DFT results

Q: What does HSE06 give for B<sub>4</sub>N<sub>2</sub>PAs [R3m, no. 160] ([0001] axis strained uniaxially by -1.5%)?
A: The computed minimum direct band gap is 1.680 eV, the E(ε) − E(0) is 3.846 meV/atom and the uniaxial tensile stress (negative in compression) is -9.089 GPa.

Q: What does HSE06 give for ordered GaAs<sub>0.8</sub>Sb<sub>0.2</sub> [I-4m2, no. 119]?
A: The computed minimum direct band gap is 0.974 eV.

Q: What does HSE06 give for In<sub>2</sub>Ga<sub>2</sub>AsP<sub>2</sub>Sb [P2, no. 3] (1 GPa)?
A: The computed minimum direct band gap is 0.664 eV.

Task: estimate the r2SCAN result for ordered Ga<sub>0.125</sub>Al<sub>0.875</sub>P [P3m1, no. 156].
Answer: computed minimum direct band gap 2.409 eV

Q: What does HSE06 give for ScTaN<sub>2</sub>O [Pmc2<sub>1</sub>, no. 26] (lattice parameters set to YTaN<sub>2</sub>O values)?
A: The computed minimum direct band gap is 2.801 eV.

Task: estimate the evGW0@r2SCAN result for Rb<sub>2</sub>LiScCl<sub>6</sub> [Fm-3m, no. 225].
Answer: computed minimum direct band gap 7.948 eV

Task: estimate the revPBE0 result for Hg4Se3Te [P3m1] (on the lattice of Cd4Se3Te) (remark: doubtful: the run may have ended in a false, metastable or unconverged electronic or spin state).
Answer: computed minimum direct band gap 0.586 eV

In the lab, unstrained SiC (cubic, F-43m) shows a smallest direct gap of 6.0 eV (300 K).
Task: estimate the PBEsol result for 4H-SiC (ε<sub>biax</sub> = +1% in the (10-10) plane).
Answer: computed minimum direct band gap 3.173 eV

Task: estimate the HSE06 result for CaZrO3 [Pm-3m] (on the lattice of CaGeO3).
Answer: computed minimum direct band gap 4.869 eV

Task: estimate the mTASK result for CuSc3N2S2 [P-4m2].
Answer: computed minimum direct band gap 2.273 eV

Task: estimate the HSE06 result for Al<sub>4</sub>GaNAs<sub>4</sub> [I-4, no. 82].
Answer: computed minimum direct band gap 1.970 eV and hole effective mass (harmonic mean over directions) 0.717 m_e

Task: estimate the GW (G₀W₀@r2SCAN) result for MgBeZn<sub>2</sub>O<sub>4</sub> [I-42m, no. 121].
Answer: computed minimum direct band gap 4.470 eV

Task: estimate the DD-r2SCANH result for Cd<sub>4</sub>HgSSe<sub>4</sub> [R3m, no. 160] (ε<sub>biax</sub> = -0.8% in the (0001) plane).
Answer: computed minimum direct band gap 1.157 eV

Q: What does HSE06 give for PtPbF<sub>6</sub> [R-3, no. 148] (lattice parameters set to PdPbF<sub>6</sub> values)?
A: The computed minimum direct band gap is 4.495 eV.

Task: estimate the mBJ result for ordered Ga<sub>0.2</sub>Al<sub>0.8</sub>N [R3m, no. 160].
Answer: computed minimum direct band gap 4.225 eV

Q: What does HSE06 give for Mg2SeTe [P3m1] (at 1.5 GPa)?
A: The computed minimum direct band gap is 2.719 eV.

Q: What does DD-RSH-CAM give for ordered CdSe<sub>0.375</sub>Te<sub>0.625</sub> [P3m1, no. 156]?
A: The computed minimum direct band gap is 1.381 eV.

Task: estimate the HSE06 result for KLuSe<sub>2</sub> [P-3m1, no. 164] (ε<sub>biax</sub> = -1% in the (10-10) plane).
Answer: computed minimum direct band gap 3.454 eV

Q: What does LDA give for ZrPdGe [F-43m, no. 216] (lattice parameters set to ZrPdSn values)?
A: The computed minimum direct band gap is 1.179 eV.

Q: What does HSE06 give for MgZn<sub>4</sub>SSe<sub>4</sub> [R3m, no. 160] (lattice parameters set to CdZn<sub>4</sub>SSe<sub>4</sub> values)?
A: The computed minimum direct band gap is 2.512 eV.

Task: estimate the QSGW result for LiGaSeS [I2<sub>1</sub>2<sub>1</sub>2<sub>1</sub>, no. 24].
Answer: computed minimum direct band gap 4.731 eV

Q: What does PBEsol give for orthorhombic LaInO<sub>3</sub> [Pnma, no. 62] (uniaxial strain ∥ [100]: -2.25%, transverse dimensions constant)?
A: The computed minimum direct band gap is 3.014 eV.

Task: estimate the LDA result for ScAlN2 [R-3m].
Answer: computed minimum direct band gap 1.400 eV

Q: What does HSE06 give for InGa2BP4 [R3m]?
A: The computed minimum direct band gap is 0.814 eV.